Calculated properties

DFT-r2SCAN predicts that PbAs2O6 (P63/mcm, #193) has an electrons per atom (filled shells, Pb 6s) of 1.9, a band centre from the valence band top (filled shells, Pb 6s) of -5.13 eV, an electrons per atom (filled shells, Pb 6p) of 0.8, a band centre from the valence band top (filled shells, Pb 6p) of -3.78 eV, an electrons per atom (filled shells, As 4s) of 0.7 and a band centre from the valence band top (filled shells, As 4s) of -10.25 eV.
DFT-r2SCAN gives Y2IrB6 (Pbam, #55) an electrons per atom (filled shells, Y 4d) of 2.1, a band centre from the Fermi level (filled shells, Y 4d) of -4.24 eV, an electrons per atom (filled shells, Ir 5d) of 7.6, a band centre from the Fermi level (filled shells, Ir 5d) of -4.54 eV, an electrons per atom (filled shells, B 2p) of 2.5 and a band centre from the Fermi level (filled shells, B 2p) of -4.87 eV.